* tetragonal PrAg2Ga2 (I4/mmm): BEEF-vdW energy of formation -0.28 eV/atom
* trigonal Sn3Ge2Si7 (P3m1), +1% biaxial strain in the (11-20) plane: r²SCAN+SOC energy relative to the unstrained cell 2.477 meV/atom, mean in-plane stress, positive in tension 1.634 GPa
* rhombohedral C6H18Cr2N12 (R-3), at 4 GPa: r²SCAN+rVV10 lattice constant a 10.62 Å, lattice constant c 10.12 Å, density 1.823 g/cm³, mean distance to the nearest neighbour 1.118 Å, shortest distance from Cr to its first shell of neighbours 2.016 Å, longest distance from Cr to its first shell of neighbours 2.061 Å
* InGa2 (I4/mmm): PBEsol bulk modulus 54 GPa
* cubic Ba2SrMnO6 (Fm-3m): r2SCAN volume 15.1 Å³/atom
* monoclinic Zn3Cd5Se4Te4 (Cm): PET-OMat-S (machine-learned potential) volume 30.5 Å³/atom
* tetragonal MnFe2Pt2Ni5 (P4/mmm), +1% uniaxial strain along [100], other dimensions held: PBEsol net moment 1.19 μB/atom
* rhombohedral BaAl2HfO6 (R-3): PBEsol shear modulus (Hill average) 55.66 GPa, Young's modulus (Hill average) 143.8 GPa, elastic constant C11 273.8 GPa, elastic constant C12 83.80 GPa, elastic constant C13 40.70 GPa
* rhombohedral HgAg4As2 (R-3m): LAK (remark: doubtful: it includes the strain energy of another functional's geometry) energy of formation 0.29 eV/atom
* TiPt3Zn2 (P4/mmm): PBEsol volume 14.3 Å³/atom
* triclinic Ga2Sb2Te5Se (P1): AM05 calculated band gap 0.89 eV
* cubic HfSb (P213): r²SCAN-L volume 22.1 Å³/atom
* orthorhombic Na2PtS2 (Immm), -1.6% uniaxial strain along [010]: PET-OMAD-S+D3(BJ) (machine-learned potential) volume 18.3 Å³/atom
* rhombohedral LiLaO2 (R-3m): PBEsol volume 14.0 Å³/atom
* tetragonal Sc4RuCo (I422), at 2 GPa: r2SCAN change in volume -1.996 %
* Bi2FeScO6 (P4/mmm), on the lattice of Bi2FeAlO6: r2SCAN mean distance to the nearest neighbour 2.007 Å, mean distance from the Sc site to its 6 nearest neighbours 1.951 Å
* Ca3AlNSb2 (Immm): MACE-MPA-0 (machine-learned potential) bulk modulus 54 GPa
* cubic Xe (Im-3m): r²SCAN+D3(BJ) mean electron mass 0.41 m_e
* L12 Pt3Sn (Pm-3m), +2% uniaxial strain along [111], other dimensions held: r²SCAN-L density of states within about 0.2 eV of the Fermi level 0.308 states/eV per atom, mean Fermi velocity 2.851 10⁵ m/s, energy relative to the unstrained cell 5.387 meV/atom, uniaxial stress, positive in tension 5.236 GPa
* triclinic PdTe2Br6 (P-1), at 8 GPa: r²SCAN+D3(BJ) mean electron mass 0.45 m_e
* orthorhombic TaNbAl6 (Amm2): HSE06 calculated band gap 0.00 eV
* tetragonal SrTa2O6 (P4/mmm): r2SCAN (remark: doubtful) mean electron mass 0.43 m_e
* rhombohedral TiRuNiSi3 (R3m): r2SCAN density 5.513 g/cm³, mean distance to the nearest neighbour 2.376 Å, lattice constant a 3.865 Å, lattice constant c 20.38 Å, mean distance from the Ti site to its 10 nearest neighbours 2.643 Å
* orthorhombic Zr2NbReS8 (Imm2), +0.75% uniaxial strain along [001]: r²SCAN+D3(BJ) longest distance from Nb to its first shell of neighbours 2.504 Å, mean transverse strain -0.200 %
* rhombohedral Rh4Sb4SeS3 (R3), +3% biaxial strain in the (0001) plane: PBEsol calculated smallest direct gap 0.979 eV
* triclinic C8H16N2O8S2 (P-1), -1% uniaxial strain along [001]: HISS (remark: doubtful) mean electron mass 3.64 m_e
* monoclinic CuAgHgSiSe2Te2 (C2): HSE06 density 6.229 g/cm³, mean distance to the nearest neighbour 2.476 Å, lattice constant a 8.546 Å, lattice constant b 11.72 Å, lattice constant c 6.043 Å, β of the conventional cell 134.3 °
* cubic CoFe7 (Fm-3m): LDA (remark: doubtful: it includes the strain energy of another functional's geometry) energy of formation 0.27 eV/atom
* orthorhombic Ga2AlPAs2 (Imm2), -3% biaxial strain in the (010) plane: PBEsol (remark: doubtful) mean electronic relative permittivity 11.18, long-wavelength refractive index (mean over directions) 3.344
* Cs4Au2AsP (Amm2), -1.6% uniaxial strain along [100]: GLLB-SC (remark: doubtful) mean electron mass 0.47 m_e
* monoclinic Ti2NbSiGe5 (C2), at 4 GPa: AM05 calculated band gap 0.00 eV
* cubic SF6 (Im-3m), at 6 GPa: HSE06+D3 (remark: doubtful) hole mass (harmonic mean over directions) 4.812 m_e